[r²SCAN+D4] Ba2LaCu3O7 [P4mm], Cl substituting for O (site 3 of 4), 1 in 28: density of states within about 0.4 eV of the Fermi energy = 0.333 states/eV per atom
[GGA-PBEsol] MgNi2SbO6 [R3], Pd substituting for Ni (site 2 of 2), 1 in 8: density of states within about 0.4 eV of the Fermi energy = 0.243 states/eV per atom, spin polarisation near the Fermi level = 35.74 %, net spin magnetic moment per cell = 11.89 μB, maximum spin magnetic moment on a single atom = 1.309 μB
[GGA-PBEsol] MgHf3ZrN5 [Cm]: density of states within about 0.4 eV of the Fermi energy = 0.209 states/eV per atom, excess enthalpy over a mechanical mixture of I4/m MgHf4N5 and I4/m MgZr4N5 = -1.123 meV atom⁻¹
[HSEsol] Nb7Rh [R-3m]: density of states within about 0.4 eV of the Fermi energy = 0.709 states/eV per atom